Within vdW-DF2, Ti(OiPr)4 adsorbed on Mo(110), with half a layer of O in threefold hollows (2×1) (coverage 0.55 per nm², reacted: split into TiC9H21O3 (on Mo and O) and C3H7O (on Mo), 1 Ti-O bond opened) (remark: not checked against measurements; other products may be lower) is found to have a reactive adsorption energy from the gas (negative if exothermic) of -2.64 eV. Si2H6 adsorbed on bare C54-TiSi2(001) (coverage 0.64 per nm², reacted: split into 2 × SiH3 (on Si and Ti), 1 Si-Si bond opened) was studied in rev-vdW-DF2 (remark: not checked against measurements; the thin slab distorts; the surface is metastable, as it has a lower form; other products may be lower), where its reactive adsorption energy from the gas (negative if exothermic) equals -2.09 eV. HCl adsorbed on bare Cu(110) (coverage 0.93 per nm², reacted: split into Cl (on Cu) and H (on Cu), 1 Cl-H bond opened) was studied in r²SCAN+rVV10 (remark: this method missed its lab check; other products may be lower), where its reactive adsorption energy from the gas (negative if exothermic) equals -1.94 eV. HCl adsorbate on a clean amorphous HfO2 substrate (coverage 0.84 per nm², reacted: split into Cl (on Hf) and H (on O), 1 Cl-H bond opened) was studied in r²SCAN+rVV10 (remark: not checked against measurements; one small patch, and a learned potential made the glass; other products may be lower), where its reactive adsorption energy from the gas (negative if exothermic) equals -2.73 eV. OH adsorbed on amorphous SiO2 with 4.1 Si-CH3 per nm² (coverage 0.69 per nm², reacted: its O on 1 Si, CH3 came loose from the slab, and in the surface 1 Si-C bond opened) was studied in RPBE-D3//r²SCAN+rVV10 (remark: not checked against measurements; one small patch, and a learned potential made the glass; other products may be lower), where its reactive adsorption energy from the gas (negative if exothermic) equals -2.34 eV. SiCl4 on the bare Ta-terminated θ-TaN(0001) surface (coverage 1.12 per nm², reacted: split into SiCl (on Ta) and 3 × Cl (on Ta), 3 Si-Cl bonds opened) was studied in rev-vdW-DF2 (remark: the same calculation in r2SCAN+rVV10 missed its lab check; the surface is metastable, as it has a lower form; other products may be lower), where its reactive adsorption energy from the gas (negative if exothermic) equals -7.02 eV. HBr adsorbed on bare GaN(10-10) (coverage 1.01 per nm², reacted: split into Br (on Ga) and H (on N), 1 Br-H bond opened) was studied in HSE06-D3//r²SCAN+rVV10 (remark: not checked against measurements; other products may be lower), where its reactive adsorption energy from the gas (negative if exothermic) equals -3.42 eV. Within vdW-DF2, thiophene adsorbed on bare Co(0001) (coverage 1.19 per nm², reacted: its S on 2 Co, 1 of its C on 3 Co, 3 of its C on 1 Co, rearranged, and in the adsorbate 1 S-C bond opened) (remark: the same calculation in r2SCAN+rVV10 missed its lab check; other products may be lower) is found to have a reactive adsorption energy from the gas (negative if exothermic) of -0.87 eV. adsorbed CH2 on Si(111):H with every surface Si site bearing one H (coverage 0.87 per nm², reacted: CH3 (with H from the surface, on Si)) was studied in HSE06-D3//r²SCAN+rVV10 (remark: not checked against measurements), where its reactive adsorption energy from the gas (negative if exothermic) equals -4.99 eV. AlMe2Cl adsorbed on bare wurtzite ZnO(10-10) (coverage 0.75 per nm², reacted: split into AlCH3Cl (on O and Zn) and CH3 (on Zn), 1 Al-C bond opened) was studied in rev-vdW-DF2//r²SCAN+rVV10 (remark: not checked against measurements; counts from the monomer, though the vapour can be largely dimers; other products may be lower), where its reactive adsorption energy from the gas (negative if exothermic) equals -2.96 eV. F2/Si0.5Ge0.5(100)-p(2×2), bare surface, buckled dimers (coverage 0.82 per nm², reacted: split into 2 × F (on Si), 1 F-F bond opened) was studied in rev-vdW-DF2//r²SCAN+rVV10 (remark: the same calculation in r2SCAN+rVV10 missed its lab check; one random arrangement of the alloy), where its reactive adsorption energy from the gas (negative if exothermic) equals -8.65 eV. Within vdW-DF2, AlMe3 adsorbed on TiN(111), with a full layer of O in the places of the next N (coverage 1.08 per nm², reacted: split into AlC2H6 (on O) and CH3 (on Ti), 1 Al-C bond opened) (remark: not checked against measurements; an idealized termination; counts from the monomer, though the vapour can be largely dimers; other products may be lower) is found to have a reactive adsorption energy from the gas (negative if exothermic) of -1.91 eV.